Computed values

We ran r2SCAN meta-GGA on 4H-SiC:As (P63mc, [As] = 1.3×10²¹ cm⁻³, 2.78% of C sites) (periodic supercell, dopant charge state q = 0, h site next to 4 Si, undoped r2SCAN cell parameters, site point group 3m, SOC not included) (remark: the same calculation in HSE06 missed its lab check; another form is close in energy, and other methods may prefer it) and found that its Fermi level relative to the valence band maximum is 2.715 eV, its conduction-electron optical mass m_opt is 0.446 m_e and its intraband plasma frequency is 2.04 eV.

We ran DD-RSH-CAM on Pt on Si's site in Si2ON2 (Cmc21) (remark: spin-orbit coupling matters here, and is left out; less sure for a partly filled d or f shell; the host's gap may be too wide) and found that its transition level ε(+1/0) measured from the VBM is 1.73 eV, its transition level ε(+1/0) measured down from the CBM is 6.38 eV, its transition level ε(0/−1) measured from the VBM is 3.19 eV, its transition level ε(0/−1) measured down from the CBM is 4.91 eV, its transition level ε(−1/−2) measured from the VBM is 4.98 eV and its transition level ε(−1/−2) measured down from the CBM is 3.13 eV.

We ran harmonic transition-state theory on rev-vdW-DF2 on the reaction of adsorbed cyclo[CH(O)CH2CHCHCHCH2CH2CH] with adsorbed O to adsorbed cyclo[CH(O)CH2CHCHCHCHCH2CH] and OH on Cu(111) (remark: this method missed its lab check on barriers) and found that its log10 of the forward rate constant in s⁻¹ at 200 °C, per site at unit coverages is 8.5, its log10 of the forward rate constant in s⁻¹ at 300 °C, per site at unit coverages is 9.3, its log10 of the forward rate constant in s⁻¹ at 400 °C, per site at unit coverages is 9.9 and its log10 of the reverse rate constant in s⁻¹ at 300 °C, per site at unit coverages is 4.7.

When zb-AlN:Ca,Ti with Ca on 8.33% and Ti on 8.33% of cation sites (0 GPa, Al40Ca4Ti4N48 quasirandom supercell, single configuration) is calculated with DFT (PBEsol) (remark: not checked against measurements), the E − E_wz is 47.8 meV per formula unit.

When an In atom (bonded to 6 O; 3.14 Å from the defect) at an O vacancy (charge +2; the missing O was bonded to 4 In; nearest metals In at 2.3 Å, In at 2.5 Å, In at 2.5 Å, In at 2.6 Å and In at 3.1 Å) in amorphous In2O3 is calculated with r2SCAN meta-GGA (remark: such values missed their lab check, which had only other elements; a learned potential made the glass), the ¹¹⁵In quadrupole coupling C_Q (eQV_zz/h) is -230 MHz and the EFG asymmetry parameter η is 0.70.

When the reaction HfCl4 → HfCl3* + Cl* at a full inhibitor layer of pentanenitrile (bound by BuCN → C5H8N* + ½ H2; 2.5 per nm²), less one molecule per cell, on Ru (0001), bare (1.57 nm² periodic slab, gas held at 10 Pa) is calculated with transition-state theory on optB88-vdW//r2SCAN+rVV10 (remark: not checked against measurements; other bonds change too; the product can fall back, so it assumes a further step that takes 1 s; with estimated vibrations), the base-10 logarithm of the per-site net rate in s⁻¹ at 150 °C, assuming no competing reactions is -3.2, the base-10 logarithm of the per-site net rate in s⁻¹ at 250 °C, assuming no competing reactions is -2.5 and the base-10 logarithm of the per-site net rate in s⁻¹ at 350 °C, assuming no competing reactions is -2.0.

We ran CCSD(T)//ωB97X-D3(BJ) on the gas-phase dissociative ionization e⁻ + BCl(OMe) → BCl + OCH3⁺ (rearranged) + 2 e⁻ (remark: not checked against measurements) and found that its thermodynamic energy threshold E_thr at 0 K is 11.17 eV.

We ran r2SCAN+rVV10 on charge-compensated Yb-doped tetragonal Hf0.5Zr0.5O2 (P42/nmc) with Yb on 18.8% of cation sites and vacancies on 4.69% of O sites (0 GPa, Hf13Zr13Yb6O61 quasirandom supercell, single configuration) (remark: not checked against measurements; nearer to cubic than to tetragonal) and found that its direction-averaged optical permittivity is 4.73.